DFT results

According to DFT-r2SCAN, Sc8Te3Se9 in C2 (+1.5% biaxial strain in the (010) plane) has a calculated lowest direct band-gap energy E_dir of 0.811 eV.
At the SCAN+rVV10 level, In2Al4P5Sb in P3m1, trigonal shows a calculated lowest direct band-gap energy E_dir of 0.921 eV.
In the lab, unstrained SnBr2 (Pnma) shows a band gap of 3.4 eV. At the BEEF-vdW level, SnBr2 in P-3m1 (on the lattice of GeBr2) shows a calculated lowest direct band-gap energy E_dir of 2.185 eV.
At the DD-r2SCANH level, La2InGaC2O2 in P3m1, trigonal shows a calculated lowest direct band-gap energy E_dir of 2.312 eV.
According to HSE06+D3(BJ), CSe2 in Pbcn, orthorhombic has a calculated lowest direct band-gap energy E_dir of 2.936 eV.
At the evGW0@r2SCAN level, Li2HgSiS3Se in Cm, monoclinic shows a calculated lowest direct band-gap energy E_dir of 3.480 eV.
At the HSE12 level, K4Ta3NbO12 in Im-3m, cubic (under biaxial strain of +2% in the (111) plane, other dimensions fixed) shows a calculated lowest direct band-gap energy E_dir of 3.616 eV.
At the vdW-DF3-opt2 level, C6H4F8N2O6 in P-1, triclinic shows a calculated lowest direct band-gap energy E_dir of 4.384 eV.
According to HSE06+D3(BJ), NbNO2F6 in C2/m, monoclinic (under 1 GPa pressure) has a calculated lowest direct band-gap energy E_dir of 6.037 eV.
At the DFT-HSE06 level, orthorhombic CaZrO3 in Pnma (+0.8% uniaxial strain along [010]) shows a calculated lowest direct band-gap energy E_dir of 5.602 eV and a median photon energy hν for optical transitions of 9.919 eV.
According to GW (G0W0 from HSE06), InSc2Al4N7 in R3m, rhombohedral (under biaxial strain of +2% in the (0001) plane, other dimensions fixed) has a calculated lowest direct band-gap energy E_dir of 2.961 eV.
At the DFT-HSE06 level, In3Ga3Al4P6As4 in Cm, monoclinic (at the lattice parameters of In3Ga3Al4P6Sb4) shows a calculated lowest direct band-gap energy E_dir of 1.145 eV.
At the HSE06@PBE level, CdMg3S3Se in Amm2, orthorhombic shows a calculated lowest direct band-gap energy E_dir of 2.874 eV.
At the HSEsol+SOC level, Ga4Al3Sb4As3 in Imm2, orthorhombic shows a calculated lowest direct band-gap energy E_dir of 0.909 eV.
At the DFT-PBEsol level, Al7N2P2As3 in Cm, monoclinic shows a calculated lowest direct band-gap energy E_dir of 0.847 eV.
At the LAK level, K2CP2 in C2/m shows a calculated lowest direct band-gap energy E_dir of 2.084 eV.
In the lab, WO3 (monoclinic, P21/c) shows a band gap of 2.8 eV. According to HSE06@PBE, WO3 in P2_1/c, monoclinic has a calculated lowest direct band-gap energy E_dir of 3.375 eV.
According to r2SCAN-L, Ga3Al4P6As in R3m, rhombohedral has a calculated lowest direct band-gap energy E_dir of 1.797 eV.
According to SCAN, PbGe2Se2Te in P3m1 has a calculated lowest direct band-gap energy E_dir of 0.610 eV.
At the DFT-HSE06 level, Sr3SnTe4 in Pmm2, orthorhombic (uniaxial [001] strain of +1%) shows a calculated lowest direct band-gap energy E_dir of 1.301 eV, a strain energy of 0.456 meV atom⁻¹ and a uniaxial stress σ (positive in tension) of 0.419 GPa.
At the rev-vdW-DF2 level, PdS6Br2 in P-1, triclinic (uniaxial [001] strain of +0.5%) shows a calculated lowest direct band-gap energy E_dir of 0.943 eV.
As measured, La2O3 (C-form, Ia-3) has an optical gap of 5.6 eV (film, onset of strong absorption, UV absorption edge). According to DFT-HSE06, La2O3 in Pnma, orthorhombic has a calculated lowest direct band-gap energy E_dir of 4.106 eV.
At the vdW-DF-cx level, Pd2Se3 in Cmcm, orthorhombic (remark: doubtful: the gap is so narrow that the bands may be crossed or inverted) shows a calculated lowest direct band-gap energy E_dir of 0.331 eV.
According to DFT-HSE06, ZnCd4S4Se in P1, triclinic (uniaxial [010] strain of -1%) has a calculated lowest direct band-gap energy E_dir of 2.109 eV, a strain energy of 0.539 meV atom⁻¹ and a uniaxial stress σ (positive in tension) of -0.569 GPa.